| Crystal | Space group | System | Theory | Remark | Result | measured |
|---|---|---|---|---|---|---|
| F5GaNi | P2_1/c, No. 14 | - | r²SCAN+U | - | ρ_calc 4.78 g/cc; ΔE vs. competing phases 46 meV atom⁻¹ | - |
| HgNi3O4 | P-3m1 | - | r²SCANh | - | maximum atomic magnetic moment μ_max 1.66 μ_B; μ_0M_s 0.00 T; energy advantage of parallel spin alignment over the best alternative arrangement -75 meV per magnetic atom | - |
| Pd6Sc5Te18 | C2/m, No. 12 | spin-paired calculation | r²SCAN+rVV10 | - | formation energy from the elements -0.77 eV/atom | - |
| GeSTe | I-42d, No. 122 | - | r²SCAN+rVV10 | - | ρ_calc 4.22 g/cc; ΔE vs. competing phases 64 meV atom⁻¹; cohesive energy of the solid 3.37 eV/atom | GeSTe (β): density 4.7 g/cm³ (after shock compression) |
| AlPt3Sc | Cmmm, No. 65 | - | r2SCAN | - | shear modulus of elasticity 75 GPa; Young's modulus E 201 GPa | - |
| CoRhGe | Pnma | - | r2SCAN | - | net spin moment 0.50 μB per atom | - |
| Be4C3Si | I-4m2, No. 119 | - | AFQMC on cohesion (against r²SCAN) | - | AFQMC correction to E_coh -0.13 eV/atom | - |
| GaGe2InTe | I-4m2, No. 119 | (001) face | r²SCAN+rVV10 | - | γ_surf 0.79 J m-2 | - |
| BaNi3Ta5 | C2/m, No. 12 | - | the learned potential PET-OMat, at its own relaxed structure and not DFT's | - | volume after relaxation with a machine learning potential 21.87 A^3/atom; ML-potential energy of formation for structures optimised with the same potential -0.192 eV/atom; machine-learned force field energy above the hull of competing phases at MLFF-optimised geometries 30 meV atom⁻¹ | - |
| CaFIrO3 | Pca2_1, No. 29 | spin-paired calculation | r2SCAN | - | ρ_calc 6.80 g/cc; cohesive energy of the solid 5.17 eV/atom; DOS at EF 0.281 per eV per atom | - |
| GeHfMn | Pnma, No. 62 | - | r2SCAN | - | maximum atomic magnetic moment μ_max 3.31 μ_B; μ_0M_s 0.00 T; magnitude of the spin polarization at the Fermi level 0.00 %; energy advantage of parallel spin alignment over the best alternative arrangement -34 meV per magnetic atom | - |
| AlCoNiTa | F-43m, No. 216 | - | r2SCAN | - | volume 13.1 A^3/atom | - |
| As4BaCo2Nb2 | Pmna, No. 53 | - | r2SCAN | the magnetic order is undecided | maximum atomic magnetic moment μ_max 1.18 μ_B; μ_0M_s 0.00 T; magnitude of the spin polarization at the Fermi level 0.00 %; energy advantage of parallel spin alignment over the best alternative arrangement -2 meV per magnetic atom | - |
| BiCl5Sn | P2_1/c, No. 14 | - | r2SCAN | - | net spin moment 0.00 μB per atom | - |
| Fe2SBr2 | Cm | - | r²SCAN+rVV10 | - | ΔE vs. competing phases 6 meV atom⁻¹ | - |
| Mn6Nb2V | Cm, No. 8 | - | r2SCAN | the magnetic order is undecided | maximum atomic magnetic moment μ_max 3.03 μ_B; μ_0M_s 0.00 T; magnitude of the spin polarization at the Fermi level 0.00 % | - |
| O7SnTiW | P2_1/c, No. 14 | - | r²SCAN+rVV10 | - | volume 11.3 A^3/atom | - |
| AgInO(AsO4) | C2/c | - | r²SCAN+rVV10 | - | volume 13.8 A^3/atom | - |
| Y2O2(CN2) | P-3m1 | - | HSE06 | - | calculated band gap 5.20 eV | - |
| CuInPt2 | I4/mmm, No. 139 | - | r2SCAN | - | ρ_calc 15.31 g/cc; cohesive energy of the solid 4.85 eV/atom; DOS at EF 0.267 per eV per atom | - |
| Rb2S2SbSe2Y | R-3m, No. 166 | - | vdW-DF3-opt2 | - | volume 28.6 A^3/atom | - |
| Ti2TcO6 | P42/mnm | - | r²SCAN+U | - | calculated band gap 1.38 eV | - |
| As4Pd | P2_1/c, No. 14 | - | r2SCAN | - | ρ_calc 6.63 g/cc; ΔE vs. competing phases 43 meV atom⁻¹; cohesive energy of the solid 3.28 eV/atom; DOS at EF 0.35 per eV per atom | - |
| La3B2 | P4/mbm | - | r2SCAN | - | volume 25.2 A^3/atom | - |